Simulation summary

Calculations on C7H6AgF3N4O3S (P21) with r2SCAN+rVV10 yield an energy above the convex hull of 297 meV per atom, a cohesive energy per atom of 4.67 eV atom⁻¹ and a calculated density of 2.38 g/cm^3.

With r²SCAN, we obtain for Sn₂RhTi₆ (P6̄2m) a real part of the dielectric constant at a wavelength of 633 nm of -0.21 and an imaginary dielectric function ε_2(633 nm) of 19.

With r²SCAN, we obtain for AuSc₄C₃ (P6₃/mmc) an average QTAIM atomic volume of Sc of 9.9 Å3, an average QTAIM atomic volume of Au of 27.4 Å3 and an average QTAIM atomic volume of C of 17.3 Å3.

With r²SCAN, we obtain for Al₂PtPd₃Y₂ (P3m1) a 4d-projected local density of states at the Fermi level per eV per yttrium atom of 0.67, a 4d-projected local density of states at the Fermi level per eV per palladium atom of 0.14, a 5d-projected local density of states at the Fermi level per eV per platinum atom of 0.17 and a 3p-projected local density of states at the Fermi level per eV per aluminum atom of 0.71.

With r2SCAN+U+rVV10, we obtain for VTiHgI₆ (P312) an electron density-of-states effective mass of 3.5 m_e, an effective density of states for electrons at T = 300 K of 1.6e+20 cm^-3, an energy offset of the next same-spin conduction band of 0.03 eV, an energy distance to the bottom of the conduction band of opposite spin of 0.29 eV, a valence-band hole effective mass of 0.42 m_e and a valence-band density-of-states effective mass of 0.34 m_e.

Calculations on Ir₃Hf₂Sc (P4/mmm) with r²SCAN yield a first-neighbor distance r(Hf–Ir) of 2.79 Å and a first-neighbor distance r(Sc–Ir) of 2.83 Å.

With r2SCAN+U, we obtain for Ca2MnTiO6 (P21/c) an energy separation to the next valence band of the same spin of 0.00 eV.

With r²SCAN, we obtain for PtRhMg₄La₂ (Amm2) a ρλ along the worst axis of 35.2 ×10⁻¹⁶ Ω m².